Calculated properties

| Formula | Symmetry | Functional | Result | measured |
|---|---|---|---|---|
| RbCoVCl$_6$ | #5 | r²SCAN+U+rVV10 shifted to the HSE06 gap | n at 589 nm along the indicatrix axis 21° from the crystallographic c axis 1.74; index of refraction at 22° to the a-axis for a wavelength of 589 nm 1.77; b-axis refractive index at 589 nm 1.78 | - |
| Na$_2$Tl$_3$PuO$_6$ | #12 | r²SCAN shifted to the HSE06 gap | index of refraction at 49° to the a-axis for a wavelength of 589 nm 2.71; b-axis refractive index at 589 nm 2.77; n at 589 nm along the indicatrix axis 33° from the crystallographic c axis 2.79 | - |
| Rb$_2$PuI$_4$Cl$_2$ | #2 | r²SCAN+rVV10 shifted to the HSE06 gap | index of refraction at 38° to the b-axis for a wavelength of 589 nm 1.97; index of refraction at 32° to the a-axis for a wavelength of 589 nm 2.05; n at 589 nm along the indicatrix axis 54° from the crystallographic c axis 2.45 | - |
| ZnBeI$_4$ | #23 | r²SCAN shifted to the HSE06 gap + spin-orbit coupling | refractive index along the a axis at 589 nm 2.13; b-axis refractive index at 589 nm 2.03; refractive index along the c axis at 589 nm 2.04 | - |
| MnTi(BO$_3$)$_2$ | #148 | r²SCAN+U shifted to the HSE06 gap | ordinary-ray index of refraction at a wavelength of 589 nm 2.12; refractive index along the c axis at 589 nm 2.06 | - |
| Ca$_3$Mn$_2$O$_7$ | #63 | r²SCAN+U shifted to the HSE06 gap | refractive index along the a axis at 589 nm 2.46; b-axis refractive index at 589 nm 2.56; refractive index along the c axis at 589 nm 2.51 | - |
| CrVO4-type InPO4 | Cmcm | r²SCAN shifted to the HSE06 gap | refractive index along the a axis at 589 nm 1.70; b-axis refractive index at 589 nm 1.72; refractive index along the c axis at 589 nm 1.74 | refractive index 1.608 (orthorhombic, least principal value) |
| RbTlZnF6 | P312 | r²SCAN shifted to the HSE06 gap | ordinary-ray index of refraction at a wavelength of 589 nm 1.48; refractive index along the c axis at 589 nm 1.45 | - |
| Cs$_2$AgNdI$_6$ | #164 | r²SCAN+rVV10 shifted to the HSE06 gap | ordinary-ray index of refraction at a wavelength of 589 nm 2.12; refractive index along the c axis at 589 nm 2.10 | - |
| C$_6$H$_4$HgN$_4$S$_2$ | #15 | r²SCAN+rVV10 shifted to the HSE06 gap | index of refraction at 11° to the a-axis for a wavelength of 589 nm 1.83; b-axis refractive index at 589 nm 2.00; n at 589 nm along the indicatrix axis 18° from the crystallographic c axis 2.15 | - |
| mercury dibromide | #164 | r²SCAN+rVV10 shifted to the HSE06 gap | ordinary-ray index of refraction at a wavelength of 589 nm 2.36; refractive index along the c axis at 589 nm 2.34 | HgBr2 (Cmc21): refractive index 1.922 (at 589 nm, middle principal value) |
| ferrous dihydrogen pyrophosphate | #15 | r²SCAN+U shifted to the HSE06 gap | index of refraction at 41° to the a-axis for a wavelength of 589 nm 1.61; n at 589 nm along the indicatrix axis 29° from the crystallographic c axis 1.62; b-axis refractive index at 589 nm 1.70 | - |